Calculated properties

crystal, space group, case, theory, remark, result, experiment
RuPtAl2, P4/mmm, -, optB88-vdW, -, softest optical mode frequency at q = 0 (negative if unstable) 118.0 cm^-1, -
Sc2S3, P-3m1, -, mBEEF, -, calculated minimum direct band gap 2.755 eV, Sc2S3 (Fddd): band gap = 2.8 eV
rhombohedral KSbTe2, #160, -, PBEsol, -, calculated band-gap energy 0.59 eV, -
V2SiMoC4, P3m1, -, HSE06, -, density of states N(E) averaged over approximately EF ± 0.2 eV 0.314 states/eV per atom, -
CsK2InCl6, R3, -2% biaxial strain in the (0001) plane, LAK, -, calculated minimum direct band gap 4.737 eV, -
monoclinic Sr2La2Ag2Se5S, #12, -, PBEsol, -, me* 0.42 m₀, -
hexagonal CsScS2, #194, -4.5% [1-100] uniaxial strain, r2SCAN, without LO-TO splitting, ω_max(Γ) 377 cm^-1, -
cubic ScPt7, #225, -, SCAN, -, cell volume per atom 15.0 Å3/atom, -
trigonal MgPbSnS3, #156, -, HSEsol, -, calculated minimum direct band gap 0.882 eV, -
cubic Cu2O, #224, ε_biax = -1.5% in the (111) plane, rigid-ion Morse (force field), -, strain energy 1.555 meV/atom; average of the two in-plane principal stresses (tension taken as positive) -1.200 GPa, -
rhombohedral Ca2Cu3Sn, #166, -, PBEsol, -, density of states N(E) averaged over approximately EF ± 0.2 eV 0.456 states/eV per atom; modulus of rigidity (Hill average) 35.35 GPa; Young's modulus (Voigt–Reuss–Hill average) 90.73 GPa; single-crystal elastic constant C11 118.4 GPa; single-crystal elastic constant C12 40.91 GPa; single-crystal elastic constant C13 46.72 GPa, -
Ag2Sb, Fm-3m, -, MACE-MPA-0 (machine-learned potential), -, polycrystalline longitudinal sound velocity 2.871 km/s; isotropic aggregate VS 0.928 km/s; Debye temperature ΘD from the average sound velocity 109.3 K, -